1. ScInGaAlO6 (R3), (0001) biaxial strain, ε = -1.5%: MACE-MPA-0 (machine-learned potential) volume per atom 10.7 Å³/atom
2. CrBr2 (C2/m): rVV10 (remark: not the ground state; without LO-TO splitting) highest optical phonon frequency at Γ 256 cm⁻¹
3. Mo2SSe3, sheet, +0.75% biaxial strain in its plane: r2SCAN (remark: doubtful) IP 5.87 eV
4. Hf5S6Se2Te2 (Cm), +1% uniaxial strain along [100]: optB88-vdW (remark: doubtful) D(E) averaged from about 0.4 eV below to about 0.4 eV above EF 0.117 states/eV per atom
5. HfZrN2 (P4/mmm), (100) biaxial strain, ε = +1%: PBEsol lattice parameter c 4.571 Å, crystal density 10.55 g/cm³, avg. NN distance rNN 2.264 Å, shortest N–neighbor distance in the first coordination shell 2.264 Å, longest center-to-vertex distance in the N coordination polyhedron 2.285 Å, strain along the (100) plane normal -0.678 %
6. BP (P-6m2): PET-OMat-S (machine-learned potential) (remark: doubtful: it includes the strain energy of another functional's geometry) formation energy from the elements -0.02 eV/atom; vs experiment: BP (cubic, F-43m): formation enthalpy = -0.5985 eV/atom (298 K)
7. Cd3Hg3Be5ZnS12 (P31m), (0001) biaxial strain, ε = -1.5%: r2SCAN strain along the (0001) plane normal 0.868 %
8. CdHgSSe (R3m), (0001) biaxial strain, ε = -3%: Stillinger-Weber (force field) wavenumber of the lowest-lying optical phonon at the Brillouin zone centre (negative if imaginary) 64.84 cm⁻¹
9. Sn3Pb2Si (Cm): LAK volume per atom 37.0 Å³/atom
10. BaMgGe (F-43m): vdW-DF-cx wavenumber of the lowest-lying optical phonon at the Brillouin zone centre (negative if imaginary) 151.9 cm⁻¹
11. AuSiAs (F-43m): r2SCAN D(E) averaged from about 0.2 eV below to about 0.2 eV above EF 0.284 states/eV per atom
12. LaB2 (P6/mmm), +3% biaxial strain parallel to (11-20), zero out-of-plane strain: PBE (remark: without LO-TO splitting) highest optical phonon frequency at Γ 559 cm⁻¹
13. RhCo6Ni (Pm): PBE (remark: doubtful: it includes the strain energy of another functional's geometry) formation energy from the elements 0.06 eV/atom
14. MoSe2, sheet: revPBE electron affinity χ 3.89 eV
15. Ge3SiC2 (P3m1), external pressure of 3 GPa: r2SCAN volume per atom 14.8 Å³/atom
16. Ag3Cu3Sn2 (Pm), -3% biaxial strain parallel to (001), zero out-of-plane strain: PBE+D3(BJ) D(E) averaged from about 0.2 eV below to about 0.2 eV above EF 0.237 states/eV per atom